Simulation summary

Zr4Ru5In (P4/mmm) by DFT-r2SCAN → unscreened Drude plasma energy 4.05 eV, minimum unscreened ħω_p over polarizations 3.26 eV, first (lowest) plasmon energy 12.63 eV, solar absorptance of an opaque sample 47 %, visible light transmittance of a 10 nm film 21 %, hyperbolic spectral bandwidth Δ(ħω) 0.00 eV
Y2Rh2Ir3B4 (Fmmm) by DFT-r2SCAN → unscreened Drude plasma energy 3.21 eV, minimum unscreened ħω_p over polarizations 2.74 eV, first (lowest) plasmon energy 17.36 eV, solar absorptance of an opaque sample 49 %, visible light transmittance of a 10 nm film 24 %, hyperbolic spectral bandwidth Δ(ħω) 0.00 eV
YMg3Pt (P21/m) by DFT-r2SCAN → unscreened Drude plasma energy 3.84 eV, minimum unscreened ħω_p over polarizations 3.45 eV, first (lowest) plasmon energy 10.89 eV, plasmonic quality factor −ε1/ε2 at 633 nm 0.56, solar absorptance of an opaque sample 32 %, visible light transmittance of a 10 nm film 27 %
Pd8PtGe2 (C2/m) by DFT-r2SCAN → unscreened Drude plasma energy 4.15 eV, minimum unscreened ħω_p over polarizations 3.55 eV, plasmonic quality factor −ε1/ε2 at 633 nm 0.47, solar absorptance of an opaque sample 34 %, visible light transmittance of a 10 nm film 26 %, hyperbolic spectral bandwidth Δ(ħω) 0.00 eV